Simulation summary

Within the study of doping limits (r2SCAN, against HSE06's band edges), rhombohedral BaIn2Te2 (space group R-3m) is found to have a p-type doping limit above the valence-band top of -0.46 eV and a n-type doping limit below the conduction-band bottom of 1.11 eV. AlAsS3 (space group C2/m) was studied in the study of doping limits (r2SCAN+rVV10, against HSE06's band edges), where its p-type doping limit above the valence-band top equals 0.44 eV. Within the study of doping limits (r2SCAN+rVV10, against HSE06's band edges), rhombohedral double perovskite Ba2BiTaO6 is found to have a p-type doping limit above the valence-band top of 0.53 eV. CsGaSe2-mC64 was studied in the study of doping limits (r2SCAN, against HSE06's band edges), where its p-type doping limit above the valence-band top equals -0.13 eV and its n-type doping limit below the conduction-band bottom equals 0.04 eV.